Formula & Space group & Method & Result \\
\hline
hexagonal Al3IrRh2Zr3 & P-62m & r²SCAN & Vzz(Ir) 21.0 ×10²¹ V/m²; asymmetry parameter of the electric field gradient at Ir 0.00; Ir quadrupolar coupling constant CQ (absolute value) 415 MHz; maximum iridium nuclear quadrupole resonance (NQR) frequency 208 MHz \\
monoclinic AsAuHgS3 & Cc & r²SCAN+rVV10 & Vzz(Hg) -57.6 ×10²¹ V/m²; asymmetry parameter of the electric field gradient at Hg 0.29; Hg quadrupolar coupling constant CQ (absolute value) 539 MHz; maximum mercury nuclear quadrupole resonance (NQR) frequency 273 MHz; Vzz(Au) -39.7 ×10²¹ V/m²; asymmetry parameter of the electric field gradient at Au 0.45 \\
tetragonal Ba4Cu & I4/m & r²SCAN & Vzz(Ba) -3.76 ×10²¹ V/m²; asymmetry parameter of the electric field gradient at Ba 0.72; Ba quadrupolar coupling constant CQ (absolute value) 21.4 MHz; maximum barium nuclear quadrupole resonance (NQR) frequency 11.6 MHz; Vzz(Cu) -0.71 ×10²¹ V/m²; Cu quadrupolar coupling constant CQ (absolute value) 3.79 MHz \\
cubic Ca3NiSr & Pm-3m & r²SCAN & Vzz(Sr) 0.00 ×10²¹ V/m²; Vzz(Ca) -3.32 ×10²¹ V/m²; asymmetry parameter of the electric field gradient at Ca 0.00; Ca quadrupolar coupling constant CQ (absolute value) 3.27 MHz; maximum calcium nuclear quadrupole resonance (NQR) frequency 0.702 MHz; Vzz(Ni) 0.00 ×10²¹ V/m² \\
TaMoIr2 & P4/mmm & r²SCAN & Vzz(Ta) 0.29 ×10²¹ V/m²; Ta quadrupolar coupling constant CQ (absolute value) 22.3 MHz; maximum tantalum nuclear quadrupole resonance (NQR) frequency 4.77 MHz; Vzz(Mo) 2.29 ×10²¹ V/m² \\
rhombohedral CPtTa2 & R-3m & r²SCAN & Vzz(Ta) 1.68 ×10²¹ V/m²; Ta quadrupolar coupling constant CQ (absolute value) 129 MHz; maximum tantalum nuclear quadrupole resonance (NQR) frequency 27.6 MHz; Vzz(Pt) -19.9 ×10²¹ V/m²; asymmetry parameter of the electric field gradient at Pt 0.00 \\
Hf2ZrIr & Cmcm & r²SCAN & Vzz(Ir) 36.2 ×10²¹ V/m²; asymmetry parameter of the electric field gradient at Ir 0.55; Ir quadrupolar coupling constant CQ (absolute value) 713 MHz; maximum iridium nuclear quadrupole resonance (NQR) frequency 374 MHz \\
triclinic Ir2Ni5W2 & P-1 & r²SCAN & Vzz(Ir) -6.75 ×10²¹ V/m²; asymmetry parameter of the electric field gradient at Ir 0.66; Ir quadrupolar coupling constant CQ (absolute value) 133 MHz; maximum iridium nuclear quadrupole resonance (NQR) frequency 71.3 MHz \\
monoclinic AsAuSe4Tl2 & C2 & r²SCAN+rVV10 & Vzz(Au) -34.5 ×10²¹ V/m²; asymmetry parameter of the electric field gradient at Au 0.12; Au quadrupolar coupling constant CQ (absolute value) 456 MHz; maximum gold nuclear quadrupole resonance (NQR) frequency 229 MHz \\
tetragonal Ge3LaPt & I4mm & r²SCAN & Vzz(La) -0.12 ×10²¹ V/m²; La quadrupolar coupling constant CQ (absolute value) 0.582 MHz; maximum lanthanum nuclear quadrupole resonance (NQR) frequency 0.125 MHz; Vzz(Pt) -6.38 ×10²¹ V/m²; asymmetry parameter of the electric field gradient at Pt 0.00 \\
Zr6PtSi2 & P-62m & r²SCAN & Vzz(Pt) 42.0 ×10²¹ V/m²; asymmetry parameter of the electric field gradient at Pt 0.00 \\
Sr4GaAl & P4/mmm & r²SCAN & Vzz(Ga) -2.92 ×10²¹ V/m²; Ga quadrupolar coupling constant CQ (absolute value) 12.1 MHz; maximum gallium nuclear quadrupole resonance (NQR) frequency 6.04 MHz; Vzz(Al) -1.29 ×10²¹ V/m²; Al quadrupolar coupling constant CQ (absolute value) 4.56 MHz; maximum aluminum nuclear quadrupole resonance (NQR) frequency 1.37 MHz \\